DFT results

crystal & symmetry & system & method & remark & result \\
\hline
amorphous In-Ga-Zn-O (In:Ga:Zn = 2:3:1) & - & O atom (bonded to 2 In and 2 Ga; to 2 In and 1 Ga without the defect; 2.81 Å from the defect) at an O vacancy with one H 2.5 Å away (charge -1; as H on metal; the missing O was bonded to 2 Ga and 1 Zn; the metals nearest to the vacant site are Ga at 1.4 Å, Zn at 1.6 Å, Ga at 2.9 Å, Ga at 3.4 Å and Zn at 3.4 Å) & r²SCAN & such values missed their lab check; a learned potential made the glass; metals trap two of the electrons, and in HSE06 such forms are almost never as stable as charge +1 & ¹⁷O quadrupole coupling C_Q (eQV_zz/h) -2.39 MHz; EFG asymmetry parameter η 0.77 \\
AlN(0001) with H₂O adsorbed on a quarter of the first-layer Al atoms and OH on all the others & - & Si atom (in ClH2Si; bonded to 2 H and Cl, and to O of the surface) of reacted SiH2Cl2 (split into ClH2Si (on O) and Cl (with no bond to the surface)), adsorbed at a surface density of 1.00 × 10¹⁴ per cm² & HSE06 ΔSCF on r2SCAN+rVV10 geometries & not checked against measurements; the slab has an unscreened polarization field; the surface is metastable, as it has a lower form; other products may be lower & Si 2p3/2 BE shift relative to gas-phase SiH₂Cl₂ (Si bonded to 2 H and 2 Cl) -2.46 eV \\
oxygen-vacancy–fluorine complex near the interface of a-Al₂O₃-capped β-Ga₂O₃(2̄01) & - & 1.4 Å from interface 1 on the amorphous Al₂O₃ side & r²SCAN & one site in one model; not checked against measurements & energy gain on capture of a free F atom (positive if bound) without change of the charge state +1 7.78 eV; binding energy (positive if bound) relative to a free F atom (Fermi level at the CBM of β-Ga2O3) 7.45 eV \\
bare Ru(0001) surface & - & band of the symmetric Ru-O stretch of O bonded to C and three Ru (mixed with the motion of the slab's own bonds; skeletal bend at Ru bonded to O and 9 Ru; one mode per cell) at the reacting site before the step OMe* → O* + CH3* (earlier: OMe is adsorbed alone), simulation cell of 1.0 nm² & r2SCAN+rVV10 & such values missed their lab check in r2SCAN+rVV10 & harmonic frequency 341 cm-1; harmonic vibrational frequency upon H-to-D isotopic substitution 326 cm-1 \\
bulk BAs (F-43m) in which C substitutes for 6.25% of the As (N_C = 2.3×10²¹ cm⁻³) & - & neutral dopants in a periodic supercell, undoped r2SCAN lattice parameters, without SOC & HSE06 on r2SCAN geometries & not checked against measurements & number of free holes contributed by each dopant atom 1; theoretical intrinsic band gap of the host material 1.825 eV \\
ferroelectric orthorhombic (Pca2_1) Hf₀.₅Zr₀.₅O₂(111) sandwiched between short-circuited Ir(111) electrodes & - & 6 cation planes thick, ordered alloy, fcc Ir strained to fit the film, abrupt single-domain model, polarization counted from cubic fluorite, polarized from bottom to top, with one O vacancy just under cation plane 3 from the bottom (by its place in the cubic fluorite), on a site that is threefold in the bulk, one per 45 Å², neutral cell & r2SCAN+rVV10 & not checked against measurements & distance of the closest zirconium atom from the vacancy site in the optimised geometry 2.46 Å; distance of the closest oxygen atom from the vacancy site in the optimised geometry 2.07 Å; distance of the closest hafnium atom from the vacancy site in the optimised geometry 2.23 Å \\
bare wurtzite ZnO(10-10) & - & ordered monolayer of the carboxylic acid C9H18O2 (R-COOH → RCOO* + H*, R = octyl, H* on a surface anion) & rev-vdW-DF2 & not checked against measurements; a small difference, which magnifies errors & differential reaction energy per molecule from 2.98 to 3.98 molecules/nm² (negative = favorable) -1.8 eV; differential reaction energy per molecule from 3.98 to 4.47 molecules/nm² (negative = favorable) -1.8 eV \\
gas-phase protolysis Ti(N(CH3)2)3Cp + HCOOH → Ti(N(CH3)2)3(HCOO) + CpH & - & - & transition-state theory with Eckart tunneling on PBE0-D3(BJ)//ωB97X-D3(BJ) & the same calculation in ωB97M-V missed its lab check on rates; part of the path wasn't followed, so the barrier may be higher & common logarithm of the high-pressure limiting rate coefficient in cm³ molecule⁻¹ s⁻¹ at 100 °C -23.7; common logarithm of the high-pressure limiting rate coefficient in cm³ molecule⁻¹ s⁻¹ at 200 °C -22.0; common logarithm of the high-pressure limiting rate coefficient in cm³ molecule⁻¹ s⁻¹ at 300 °C -20.8; common logarithm of the high-pressure limiting rate coefficient in cm³ molecule⁻¹ s⁻¹ at 400 °C -19.9 \\
Zn at the Σ9 (114)[1-10] symmetric tilt grain boundary in bcc W & - & substituting for W, 1.17 solute atoms per nm² & PBEsol + Landauer transport & the same calculation in r2SCAN missed its lab check on pure metals' clean boundaries; may not be converged & additional specific resistance due to the solute 0.020 fΩ m²; resistance-area product 1.25 fΩ m²; average reflection probability R 54.3 %; ballistic Landauer conductance per unit area 0.4354 ×10¹⁵ S/m² \\
In at the Σ17 (530)[001] STGB in bcc Mo & - & 0.87 nm² per solute atom & RPBE & the same calculation in r2SCAN missed its lab check & ΔE_seg for the most stable segregation site, bulk Mo substitutional reference (negative = attractive) -0.77 eV \\
hydroxylated α-Al₂O₃(0001) (15.3 bridging OH/nm²) & - & W atom (in Cl4W; bonded to 4 Cl, and to O of the surface) of the adsorbed product of the step O-H* + WCl5 → O-WCl4* + HCl, adsorbed at a surface density of 0.73 × 10¹⁴ per cm² & r2SCAN ΔSCF on r2SCAN+rVV10 geometries & its lab check passed, but had no case like this; its calibration, in a metal, may not carry over; the product may have lower forms; less sure, as electrons probably drifted into a level that the hole pulls down; about the mean of a spin-split line; less sure for a transition metal in a compound & W 4f7/2 core-level binding energy (CLBE, from the surface's pre-adsorption vacuum level, aligned to one measured peak) 39.19 eV \\
ZnTe & F4̄3m, cubic & substitutional Si on the Te site (SiTe), charge -2, defect conc. 1E20 cm-3, w/o free-carrier scattering & r2SCAN + T-matrix and Boltzmann transport & this method missed its lab check on dopants that give free carriers; the defect's scattering is probably a little low; the change in the bonds probably reaches beyond the atoms calculated & lattice thermal conductivity κ_L at 300 K including only the force-constant perturbation of the defect 15.2 W/m-K \\